Simulation summary

When the gas-phase dissociative electron attachment e⁻ + GaMe2(NCO) → GaMe2 + NCO⁻ is calculated with ωB97M-V//ωB97X-D3(BJ) (remark: not checked against measurements), the minimum energy thermochemically required for the reaction at 0 K is 1.18 eV.
We ran B2GP-PLYP-D3(BJ)//ωB97X-D3(BJ) on the reaction Ga(SH)3(g) + e⁻ → Ga(SH)2(g) + SH⁺(g) + 2e⁻ (remark: not checked against measurements) and found that its minimum energy thermochemically required for the reaction at 0 K is 13.73 eV.
We ran r2SCAN-D4//ωB97X-D3(BJ) on the gas-phase dissociative ionization e⁻ + CF3CH=CHCF3 → CF3CHCH⁺ + CF3 + 2 e⁻ (parent molecule: (E)-1,1,1,4,4,4-hexafluoro-2-butene) and found that its minimum energy thermochemically required for the reaction at 0 K is 13.60 eV.
We ran ωB97M-V//ωB97X-D3(BJ) on the gas-phase dissociative ionization e⁻ + TiCp(NH2)2 → TiCp(NH2)⁺ + NH2 + 2 e⁻ (remark: not checked against measurements) and found that its minimum energy thermochemically required for the reaction at 0 K is 9.86 eV.